When Mn substituting for Ni at the Σ3 (112)[1-10] symmetric tilt grain boundary in CsCl-type NiAl (substituting on the most compressed Ni site, one solute atom per 0.80 nm²) is calculated with r²SCAN (remark: not checked against measurements), the bulk-to-segregation-site energy difference for the solute, substitutional in bulk NiAl as reference (negative = exothermic segregation) is 0.04 eV.